DFT results

Hf₃Ir₂CuAl₃ (#189)
functional: r2SCAN
formation energy: -0.84 eV atom⁻¹

Cs2PbSn2Te4 (C2/m)
functional: r²SCAN-L
remark: doubtful: it includes the strain energy of another functional's geometry
formation energy: -0.71 eV atom⁻¹

LaTi2Zn9 (R-3m)
functional: r²SCAN+rVV10
remark: doubtful: it includes the strain energy of another functional's geometry
formation energy: -0.29 eV atom⁻¹

W₂N₃ (#194)
functional: optB88-vdW
remark: doubtful: it includes the strain energy of another functional's geometry
formation energy: -0.26 eV atom⁻¹